Computed values

According to r²SCAN+rVV10, monoclinic Bi₃GaSe₃Te₃ (Pm, monoclinic) has a formation energy per atom of -0.31 eV per atom.
At the r²SCAN+SOC level, rhombohedral PtMo₃Hf₂ (R3̄m, rhombohedral) (on the lattice of Hf2Ta3Pt) shows an electronic density of states near the Fermi level (within about 0.2 eV) of 0.987 states/eV per atom.
At the evGW0@r²SCAN level, PdP2 (C2/c) (-1.6% uniaxial strain along [001]) shows a calculated E_gap of 0.59 eV. Experiment gives unstrained PdP2 (C2/c) a band gap of 0.65 eV.
At the r²SCAN level, trigonal VInCaF₆ (P312, trigonal) (-2.25% uniaxial strain along [0001], other dimensions held) shows a softest optical mode frequency at q = 0 (negative if unstable) of 44.18 cm^-1.
According to MS0, trigonal SnHfS₄ (P3̄m1, trigonal) (remark: doubtful: it includes the strain energy of another functional's geometry) has a formation energy per atom of -1.04 eV per atom.
At the r²SCAN+rVV10 level, tetragonal ZnHf (P4/nmm, tetragonal) shows a mean atomic volume of 17.8 Å³/atom.
At the HSE level, tetragonal PbSrN₂ (I4̄2d, tetragonal) shows a calculated E_gap of 1.21 eV.
At the r²SCAN level, Ta3Nb2 (I4/mmm) shows a formation energy per atom of 0.01 eV per atom.
At the r²SCAN level, tetragonal Cd₅S₂Te₃ (I4̄m2, tetragonal) shows a formation energy per atom of -0.64 eV per atom.
At the GGA-PBEsol level, rhombohedral Mg₄S₃Te (R3m, rhombohedral) (remark: doubtful) shows a static relative permittivity of 7.3.
According to LDA, cubic Pb₂Sr₆SO (Fm3̄m, cubic) (remark: doubtful: it includes the strain energy of another functional's geometry) has a ΔE_mix vs. Pm3̄m Sr₃PbO and Pm3̄m Sr₃PbS of -5.187 meV per atom.
According to r²SCANh, rhombohedral Zn₃HgMgSe₅ (R3m, rhombohedral) (on the lattice of MgHgZn3S5) has a calculated E_g (direct) of 1.780 eV.